Calculated properties

LDA predicts that O4SbSc (#65) (-1% (010) biaxial strain) has a theoretical smallest direct gap of 1.553 eV.